Calculated properties

| Formula | Symmetry | Functional | Result |
|---|---|---|---|
| Y12Si5S28 | P1, no. 1 | r2SCAN+rVV10 | ΔEf -1.9 eV atom⁻¹ |
| Pt17La27Ge | P1, no. 1 | r2SCAN meta-GGA | ΔEf -1.0 eV atom⁻¹ |
| Cd2Sb2O7 | Imma | HSE06 hybrid DFT | magnetic moment 0.0 μB per atom |
| Mg2GeN2 | P42/mbc, no. 135 | r2SCAN meta-GGA | magnetic moment 0.0 μB per atom |